First-principles data

orthorhombic zinc selenite (ZnSeO3) [Pnma] by r²SCAN -> hole Frohlich coupling 4.62, hole polaron binding 246 meV, hole polaron mass 8.5 m_e, mean longitudinal polar phonon 50 meV
beta-potassium borohydride by r²SCAN -> hole Frohlich coupling 6.82, mean longitudinal polar phonon 39 meV
Sm(SeO3)Cl [Pnma] by r²SCAN -> hole Frohlich coupling 8.20, mean longitudinal polar phonon 42 meV
rhombohedral SbI3 [R-3] by r²SCAN+rVV10 and r²SCAN -> hole Frohlich coupling 4.62, hole polaron binding 89 meV, mean longitudinal polar phonon 18 meV
monoclinic barium chromate (BaCrO4) [P2_1/c] by r²SCAN -> hole Frohlich coupling 7.02, mean longitudinal polar phonon 35 meV
orthorhombic ZnTmCsTe3 [Cmcm] by r²SCAN+rVV10 and r²SCAN -> hole Frohlich coupling 1.58, hole polaron binding 26 meV, hole polaron mass 0.57 m_e, mean longitudinal polar phonon 17 meV
Pd2SnO6 [C2/m] by r²SCAN+rVV10 and r²SCAN -> hole Frohlich coupling 1.51, hole polaron binding 79 meV, hole polaron mass 3.1 m_e, mean longitudinal polar phonon 54 meV
orthorhombic TcP3 [Pnma] by r²SCAN -> hole Frohlich coupling 0.358, hole polaron binding 16 meV, mean longitudinal polar phonon 44 meV
tetragonal Sr5OS4 [I4] by r²SCAN+rVV10 and r²SCAN -> hole Frohlich coupling 3.16, hole polaron binding 117 meV, hole polaron mass 2.2 m_e, mean longitudinal polar phonon 35 meV
trigonal VTaBaO6 [P3] by r²SCAN -> hole Frohlich coupling 4.26, hole polaron binding 269 meV, hole polaron mass 5.9 m_e, mean longitudinal polar phonon 59 meV
cubic SnCo4Se8 [F-43m] by r²SCAN -> hole Frohlich coupling 0.105, hole polaron binding 2.9 meV, mean longitudinal polar phonon 27 meV
monoclinic ordered BaTe0.2S0.8 [C2/m] by r²SCAN+rVV10 and r²SCAN -> hole Frohlich coupling 3.05, hole polaron binding 88 meV, hole polaron mass 2.0 m_e, mean longitudinal polar phonon 28 meV